HSE06+D3(BJ) predicts that a two-dimensional (2D) nanosheet of hexagonal Te2Zr (No. 186) (2 layers thick) has a density of states within about 0.2 eV of the Fermi level of 0.165 states/eV per atom.
vdW-DF3-opt2 gives a slab model of the (10-10) surface of In2La6Sb (film thickness ~8 Å, plane indexed on the ordered lattice, Zn replacing the outermost In atoms) a density of states within about 0.2 eV of the Fermi level of 1.623 states/eV per atom.
PBEsol gives the (110) surface of cubic CrFe2V (No. 216) (slab thickness = 8.0 Å) a density of states within about 0.2 eV of the Fermi level of 1.092 states/eV per atom, a spin polarisation near the Fermi level of 6.46 % and a largest spin moment on one atom of 2.000 μB.
PBEsol gives the (101) surface of tetragonal AgCa4Pd (No. 124) (slab thickness = 9.5 Å) a density of states within about 0.2 eV of the Fermi level of 0.686 states/eV per atom.